Computed values

formula & case & method & electron affinity [eV] \\
\hline
molybdenum(IV) selenide & two-dimensional (2D) nanosheet & HSE06@PBE & 3.48 \\